Computed values

## Zr<sub>3</sub>Ta<sub>2</sub>C<sub>2</sub>N<sub>2</sub> in P-3m1
r2SCAN results
ΔH<sub>f</sub>: -1.3 eV atom⁻¹

## Hf7SnO16 in P1
r2SCAN results
ΔH<sub>f</sub>: -3.5 eV atom⁻¹

## InAs<sub>5</sub>O<sub>9</sub> in P-3
r2SCAN+rVV10 results
ΔH<sub>f</sub>: -1.3 eV atom⁻¹

## Ba2ZnGe2OS6 in P-421m
r2SCAN results
ΔH<sub>f</sub>: -1.5 eV atom⁻¹

## LiMg26Se26I in F-43m
PBEsol results
ΔH<sub>f</sub>: -1.2 eV atom⁻¹

## BeCN<sub>2</sub> in Pmma
r2SCAN results
ΔH<sub>f</sub>: -0.5 eV atom⁻¹

## GaPHF in P-3m1
r2SCAN+rVV10 results
ΔH<sub>f</sub>: -1.0 eV atom⁻¹

## nickel(II) tellurite (NiTeO<sub>3</sub>) in Pnma
r2SCAN+U results
ΔH<sub>f</sub>: -1.2 eV atom⁻¹

## RbSc<sub>3</sub>Ti<sub>2</sub>N<sub>6</sub> in P-3m1
r2SCAN results
ΔH<sub>f</sub>: -1.8 eV atom⁻¹

## Ti<sub>6</sub>Ru<sub>6</sub>OsAl in C2/m
r2SCAN results
ΔH<sub>f</sub>: -0.9 eV atom⁻¹

## AgNb<sub>2</sub>Se<sub>4</sub> in Cm
r2SCAN results
ΔH<sub>f</sub>: -0.8 eV atom⁻¹

## Ca<sub>5</sub>Y<sub>4</sub>Ge<sub>10</sub> in Pm
r2SCAN results
ΔH<sub>f</sub>: -0.8 eV atom⁻¹

## PaCoC in P4<sub>2</sub>/mmc
r2SCAN results
ΔH<sub>f</sub>: -0.2 eV atom⁻¹

## Sr<sub>2</sub>CaB<sub>2</sub>N<sub>4</sub> in R-3m
r2SCAN results
ΔH<sub>f</sub>: -1.3 eV atom⁻¹

## NASICON-type NaSn<sub>2</sub>(PO<sub>4</sub>)<sub>3</sub> in R-3
r2SCAN+rVV10 results
ΔH<sub>f</sub>: -2.3 eV atom⁻¹

## KIn6SbAs4Te2 in P-4m2
r2SCAN results
ΔH<sub>f</sub>: -0.5 eV atom⁻¹

## V<sub>4</sub>Mn<sub>5</sub>Co in P2/m
r2SCAN results
ΔH<sub>f</sub>: 0.0 eV atom⁻¹

## TiRu<sub>2</sub>Al<sub>2</sub> in I4/mmm
r2SCAN results
ΔH<sub>f</sub>: -0.8 eV atom⁻¹

## Tc<sub>9</sub>Al<sub>8</sub>Ge<sub>10</sub> in Cm
r2SCAN results
ΔH<sub>f</sub>: -0.4 eV atom⁻¹

## Co<sub>3</sub>Ir in Amm2
r2SCAN results
ΔH<sub>f</sub>: 0.0 eV atom⁻¹

## Hf<sub>7</sub>Rh<sub>2</sub>B<sub>11</sub> in P-3m1
r2SCAN results
ΔH<sub>f</sub>: -1.0 eV atom⁻¹

## Li<sub>3</sub>PtCu<sub>5</sub>Sn<sub>3</sub> in Cmc2<sub>1</sub>
r2SCAN results
ΔH<sub>f</sub>: -0.3 eV atom⁻¹

## Zr<sub>3</sub>Fe in Pnma
PBEsol results
ΔH<sub>f</sub>: -0.1 eV atom⁻¹

## SrMgCl4 in I41/a
r2SCAN+rVV10 results
ΔH<sub>f</sub>: -2.5 eV atom⁻¹